DFT results

| compound | symmetry | system | method | remark | result |
|---|---|---|---|---|---|
| α-cristobalite SiO2(101) surface with 4.9 single silanol groups/nm² | - | reaction O-H* + BH3 → O-BH2* + H2 (first ligand exchange), simulation box cross-sectional area: 1.63 nm2 | transition-state theory on RPBE//r2SCAN+rVV10 | r2SCAN+rVV10 missed its lab check on barriers | common logarithm of the reaction rate in s⁻¹ per open site under 1 Torr of reactant gas at 100 °C -6.0; common logarithm of the reaction rate in s⁻¹ per open site under 1 Torr of reactant gas at 200 °C -4.5; common logarithm of the reaction rate in s⁻¹ per open site under 1 Torr of reactant gas at 300 °C -3.6; common logarithm of the reaction rate in s⁻¹ per open site under 1 Torr of reactant gas at 400 °C -2.9; base-10 logarithm of the forward reaction rate constant (s⁻¹) from the adsorbed complex at 100 °C -0.4; base-10 logarithm of the forward reaction rate constant (s⁻¹) from the adsorbed complex at 200 °C 2.1 |
| wurtzite GaN | P63mc | Cd on Ga's site next to interstitial Ga, charge +1, spin 1/2, about Cs symmetry, nucleus: N with 4 Ga at 1.93 to 1.99 Å, 1.93 Å from the atom with the most spin | HSE | this charge is never the stable one | PAW-sphere p spin population of the atom 0.054 electrons |
| molybdenum monophosphide | P-6m2 | self-supporting film (orientation (11-20), thickness 1.13 nm), thickness: 7 atomic layers, adsorbate: O (ordered, top side only), coverage: 5.6 atoms/nm² | RPBE on rescaled r2SCAN geometries | not checked against measurements | adsorption energy per O atom relative to ½ O2 (negative = bound, no ZPE) -3.19 eV |
| amorphous ternary oxide containing gallium and zinc in a mole ratio of 1 to 2 | - | Zn atom (bonded to 4 O; 3.25 Å from the defect) at an O vacancy with one H 2.1 Å away (charge +1; as H on metal; the missing O was bonded to 3 Ga; the metals nearest to the vacant site are Ga at 1.9 Å, Ga at 2.2 Å, Ga at 2.4 Å, Zn at 2.6 Å and Zn at 2.7 Å) | LAK on r2SCAN geometries | such values missed their lab check; a learned potential made the glass | ⁶⁷Zn C_Q 18.8 MHz |
| zirconium(IV) silicate | I41/amd | zirconium vacancy defect (v(Zr)), overall spin moment 2 μB when the defect charge is +2, 1 μB when it is +1 | DD-r2SCAN + one-dimensional multiphonon theory with HSE06 coupling | a real capture probably passes through an excited state; from an extrapolated curve; depends on where the coupling is taken; such values missed their lab check badly, and real capture can be far faster | direct NMP hole capture cross section, 300 K, charge state +1 3.1e-18 cm² |
| surface-hydroxylated m-HfO2(001) (7.6 OH_br/nm²) | - | surface Hf atom (bonded to 7 O; 1.4 Å below the adsorbate-free surface's top heavy atom) beside reacted XeF2 (split into Xe (with no bond to the surface) and 2 × F (on Hf)), adsorption density 0.95 nm⁻² | PBEsol ΔSCF on r2SCAN+rVV10 geometries | its lab check passed, but had no case like this; its calibration, in a metal, may not carry over; other products may be lower; less sure for a transition metal in a compound | Hf 4f7/2 BE (vs. E_vac of the adsorbate-free surface, one-point calibration to experiment) 20.77 eV |
| Si(001)-2×1 surface without adsorbates | - | band of the Ge-H stretch of GeH bonded to Ge and two Si (one mode per cell) at the reacting site after the step Ge2H6(g) → Ge2H5* + H* (at the two atoms of one dimer (bare Ge and bare Ge)), computational cell 2.4 nm² in area | GGA-PBEsol | not checked against measurements; the product may have lower forms; rough, from few k-points | total in-plane IR intensity per cell (both components added) 13 km/mol |
| amorphous indium tungsten zinc oxide (In:W:Zn = 3:1:2 in atomic ratio) with interstitial hydrogen | - | 155-atom model no. 6 | DD-PBE0 + transition-state theory with r2SCAN prefactors | a learned potential made the glass; the activation energy is too high, to judge by measurements on In-Ga-Zn oxides | log10 D_eff [cm²/s] (T = 100 °C, EF = CBM, trapping at q = -1) -34.3; log10 D_eff [cm²/s] (T = 200 °C, EF = CBM, trapping at q = -1) -27.2; log10 D_eff [cm²/s] (T = 300 °C, EF = CBM, trapping at q = -1) -22.5; log10 D_eff [cm²/s] (T = 400 °C, EF = CBM, trapping at q = -1) -19.2 |
| zinc-blende GeSi | F-43m | Pd on Ge's site, in the growth that favours it most, with chemical potentials relative to the elements of -1.02 eV for Pd and 0 eV for Ge | r2SCAN with HSE06 band edges | not checked against measurements | formation energy (charge +1, Fermi level at VBM) 1.80 eV |
| β-Ga2O3 | C2/m | Mn on Ga's site, octahedral Ga site, charge +1, 3 unpaired electrons, no free-carrier scattering, 1e20 defects/cm³, averaged over directions | HSE06 (partly with r2SCAN force constants) + T-matrix and Boltzmann transport | the same calculation in r2SCAN missed its lab check on dopants that give free carriers; the defect's scattering is probably a little low; leaves out scattering by the defect's spin or reorientation | lattice contribution to the thermal conductivity at 200 K 25.4 W/mK; lattice contribution to the thermal conductivity at 400 K 11.3 W/mK; lattice contribution to the thermal conductivity at 600 K 7.37 W/mK |
| Ta | Im-3m | Ga on Ta's site | RPBE | the same calculation in PBEsol missed its lab check | Ω_rel -2.4 Å³; rate of change of formation energy with (110) in-plane biaxial tensile strain 27 meV/%; ∂E_form/∂ε for [100] uniaxial loading with free lateral relaxation, tensile strain positive 7 meV/% |
| gaseous TiCl3(hfac)⁺ | - | doublet, cation of: trichloro(hexafluoroacetylacetonato)titanium | ωB97X-D3(BJ) | - | minimum Cl-Ti-O angle 91 deg; largest angle subtended at Ti by Cl and O 142 deg; bond angle ∠(O–Ti–O) 85 deg |
| a-InGaZnO (In:Ga:Zn = 5:1:3) | - | Zn atom (bonded to 4 O; 2.48 Å from the defect) at interstitial H (charge -1; as H on metal; nearest metals Zn at 1.7 Å, In at 1.9 Å, Zn at 2.5 Å, Ga at 2.9 Å and In at 3.2 Å) | r²SCAN | such values missed their lab check; a learned potential made the glass; usually not the lowest form at this charge | ⁶⁷Zn C_Q -23.8 MHz; quadrupolar asymmetry 0.72 |
| Sn-doped t-HfO2 (P42/nmc, 6.25% Sn on cation sites) | - | epitaxially strained to the (001) plane of the polar phase at 0% biaxial strain, in its own lowest-energy orientation, single Hf30Sn2O64 SQS | r2SCAN+rVV10 | this method missed its lab check; the tetragonal cell is distorted, and is tetragonal only on average | energy referenced to the polar Pca21 film 72.0 meV per formula unit |
| MgSiO3 (amorphous) | - | one triplet O2 molecule, at one cell's bottleneck, in a ring of 2 Mg, 4 Si and 6 O atoms, centred 1.97 Å from the nearest atom of the undisturbed glass, closest contact O to O 2.25 Å | r2SCAN on r2SCAN+rVV10 geometries | not checked against measurements; a learned potential made the glass; bonds of the glass change; the search can miss sites where the gas takes an electron or reacts; a lower path may be missing | Ea for permeation (highest transition state on the easiest route through the glass vs. the free gas) 2.91 eV; bottleneck energy of the easiest diffusion path through the glass, relative to the most stable site 2.34 eV |
| Si2N2O (amorphous, surface groups per nm²: 1.7 NH2, 3.4 OH, 3.4 NH) | - | etch step (*NH)2(*O)Si(OH) + HF(g) + NH3(g) → (*NH)2SiF(OH) + *OH + NH3(g) (HF breaking the Si-O back bond, with NH3 as the proton's relay), cleavage of the 1.66 Å bond of the Si initially coordinated by O at 1.62 and 1.66 Å and N at 1.70 and 1.73 Å, cell area 1.18 nm² | transition-state theory on RPBE//r2SCAN+rVV10 | r2SCAN+rVV10 missed its lab check on barriers; a higher saddle may lie on the way; a proton is already shared or passed in the adsorbed state; its edge-sharing tetrahedra may be unusually reactive; one patch of a glass that a learned potential made; one site of one small amorphous model; the surface is metastable, as it has a lower form | log10 k (k in s⁻¹, reaction from the adsorbed state, 25 °C) -15.9; log10 k (k in s⁻¹, reaction from the adsorbed state, 250 °C) -3.6; log10 k (k in s⁻¹, reaction from the adsorbed state, 600 °C) 2.8 |
| reaction AlH(CH3)2* → Al(CH3)2* + H* on Al-terminated θ-CuAl2(001) precovered with 2.2 Me-amd per nm² | - | 1.83 nm² cell, Me-amd: N,N'-dimethylacetamidinate | harmonic transition-state theory on optB88-vdW//rev-vdW-DF2 | the same calculation in rev-vdW-DF2 missed its lab check on clean surfaces' barriers; the layer has a lower arrangement that the search missed | log10 of the forward rate constant in s⁻¹ at 200 °C 7.1; log10 of the forward rate constant in s⁻¹ at 300 °C 8.1; log10 of the forward rate constant in s⁻¹ at 400 °C 8.8; log10 of the site-normalized backward rate constant in s⁻¹ at unit coverages, 300 °C 10.6; log10 of the reactive uptake coefficient at 300 °C, excluding site blocking by the layer 0.0 |
| amorphous ternary oxide containing indium and gallium in a mole ratio of 1 to 2 | - | hydroxyl's O at interstitial H (charge +1) | LAK ΔSCF on r2SCAN geometries | a learned potential made the glass; without the cell's charged background, about 0.2 eV higher per unit of positive charge; some sites aren't minima in HSE06; some sites include a lasting rearrangement of the glass | O 1s core-level binding energy shift relative to the O average in the defect-free film, averaged over the 4 sites bonded to 1 In and 2 Ga 1.48 eV |
| rhombohedral yttrium oxide fluoride | R-3m | rhodium atom occupying an yttrium lattice site (Rh(Y)) | DD-RSH-CAM | - | distance between Rh and its nearest neighbor O in the -3 charge state 2.12 Å; off-centre displacement of the Rh atom at charge -3 1.14 Å; distance between Rh and its nearest neighbor O in the -4 charge state 2.06 Å; off-centre displacement of the Rh atom at charge -4 1.22 Å |
| O vacancy with added 2 F near the interface of SiO2 on the polar faces of 4H-SiC | - | in a-SiO2 0.7 Å from interface 2, the C-face 4H-SiC(000-1)/a-SiO2 interface | HSE | one site in one model; its depth differs with its charge; this method missed its lab check | isotropic C-13 hyperfine coupling of the atom with the most spin at charge state -1 109.2 MHz |
| a-InGaZnO (In:Ga:Zn = 4:1:1) | - | O atom (of a hydroxyl; neighbours In at 2.21 Å (which has 6 O), In at 2.25 Å (6 O), In at 2.30 Å (6 O); H at 1.018 Å; 1.02 Å from the defect) at interstitial H (charge +1; as a hydroxyl; nearest metals In at 2.5 Å, In at 2.6 Å, In at 2.6 Å, In at 2.7 Å and Ga at 2.8 Å), broadening = 1 eV, energy calibrated to expt. ZnO peak | r2SCAN with half a core hole | such values missed their lab check; a learned potential made the glass | leading-edge position of the O K-edge XAS at σ_abs = 0.25 Mb 532.94 eV; center of mass of the O K-edge XAS spectrum between 528 and 548 eV 539.66 eV; position of the 1st of 2 absorption peaks at the O K edge 535.0 eV; O K-edge NEXAFS peak energy (2nd peak out of 2) 541.4 eV |
| w-aluminium nitride | - | zinc atom occupying an aluminum lattice site neighboring a sulfur atom occupying a nitrogen lattice site (Zn(Al)–S(N)), charge +1, spin 1/2, about Cs symmetry, nucleus: Al with 4 N at 1.87 to 1.91 Å, 1.91 Å from the atom with the most spin, mean of 2 alike | r2SCAN on HSE06 geometries | - | ²⁷Al CQ 4.79 MHz; Voronoi spin population of the atom -0.003 electrons |
| precursor complex in the gas-phase ligand metathesis of TaH2Br3 with BH3 giving TaH3Br2 and BH2Br | - | spin-zero state | ωB97M-V//ωB97X-D3(BJ) | not checked against measurements | enthalpy relative to the separated reactants at 298 K -154.0 kJ mol⁻¹ |
| reconstructed bare β-Si3N4(0001) | - | one impact of a neutral 5 eV Cl atom, impacting along the normal, with in-plane distances of 1.78 Å from N (0.8 Å below the surface top) and 0.46 Å from Si (1.9 Å below the surface top), at 0 K | r2SCAN molecular dynamics | the total energy wasn't well conserved; one trajectory, not a mean | peak recoil kinetic energy of any single Si atom in the slab 0.71 eV; peak recoil kinetic energy of any single N atom in the slab 0.44 eV |
| Ge(100)(2×1) with 0.5 ML OH and 0.5 ML H paired on each dimer, with OH confined to one side of the row | - | Cl atom (in ClF, which has no bond to the surface; bonded to F) of reacted ClF3 (split into ClF (with no bond to the surface) and 2 × F (on Ge)), adsorption density 0.78 nm⁻² | r2SCAN on r2SCAN+rVV10 geometries | other products may be lower | ground-state QTAIM charge of Cl 0.38 e |
| aqueous half-reaction [Cu(NO3)3(H2O)2]⁻ + e⁻ ⇌ [Cu(NO3)3]²⁻ + 2 H2O | - | ligand, in any protonation state: nitrate | ωB97M-V/SMD//B3LYP-D4 with no outer waters and a literature proton hydration energy | this method missed its lab check; the method's mean absolute error on like measurements is 0.49 V | standard potential E° vs. SHE 0.51 V |
| clean Mo(110) | - | Co atom (in C11H10Co2O5; bonded to 4 C and Co, and to 2 Mo of the surface) of the adsorbed product of the step CCTBA → CO* + C11H10Co2O5* (CCTBA dissociates at its Co-C bond), adsorption density 0.89 nm⁻² | r2SCAN ΔSCF on r2SCAN+rVV10 geometries | not checked against measurements; the product may have lower forms; less sure for a transition metal in a compound | core-level Co 2p3/2 binding-energy shift (relative to Co bonded to 5 C and Co in gaseous CCTBA, after adding the adsorbate-free surface's work function) -3.28 eV; initial-state part of the Co 2p3/2 shift (relative to Co bonded to 5 C and Co in gaseous CCTBA, after adding the adsorbate-free surface's work function) -0.77 eV; final-state (screening) part of the Co 2p3/2 shift (relative to Co bonded to 5 C and Co in gaseous CCTBA, after adding the adsorbate-free surface's work function) -2.51 eV |
| clean Ru(0001) | - | band of the Ru-C stretch of CH bonded to two C and Ru (one mode per cell) at the reacting site after the step RuCp2 → C10H9Ru* + H* (RuCp2 dissociates at a C-H bond of a ring), computational cell 1.0 nm² in area | GGA-PBEsol | not checked against measurements; the product may have lower forms | integrated IR absorption intensity per cell, polarised along the surface normal 0.4 km/mol |
| bare MgO(100) | - | ordered monolayer of the carboxylic acid C7H6O2 (R-COOH → RCOO* + H*, R = phenyl, H* on a surface anion) | rev-vdW-DF2 | this kind of calculation missed its lab check | energetically most favorable coverage on a per-molecule basis (out of 3.25, 3.79 and 4.55) 3.79 molecules/nm² |
| ligand-exchange pathway from Pt(CH3)2(CO)2 + AlH3 to PtH(CH3)(CO)2 + AlH2(CH3) in the gas phase | - | - | ωB97X-D3(BJ) | - | Δ‡S at 298 K and 1 bar (singlet PES, referenced to separated reactants) -162.5 J/(mol K); zero-point energy of the singlet transition state relative to the separated reactants 8.2 kJ mol⁻¹ |
| hydroxylated wz-ZnO(0001) (5.6 μ-OH nm⁻²) | - | C atom (bonded to 3 H and C; one of 2 alike) of intact adsorbed iPrOH, adsorption density 0.92 nm⁻² | r2SCAN+rVV10 | the slab has an unscreened polarization field; at best metastable, as a reacted form is lower; a bond of the surface opens | d(C–H) 1.09 Å; d_C-C 1.52 Å; height relative to the topmost heavy atom of the surface before adsorption 3.0 Å |
| polar orthorhombic (Pca21) HfO2 with Al on 12.5% of the cation sites and compensating vacancies on 3.12% of the O sites | - | (111) film at -2% biaxial strain, one quasi-random Hf28Al4O62 cell, uniform polarization reversal through the tetragonal structure | GGA-PBEsol | not checked against measurements; a more distorted form of the stress-free polar phase is lower; the tetragonal structure is distorted | barrier height for polarization switching 14.0 meV per formula unit; energy offset of the reversed-polarization state from the starting state, without dopant migration -4.6 meV per formula unit; Ps along c (ΔP/2) 41.9 μC/cm² |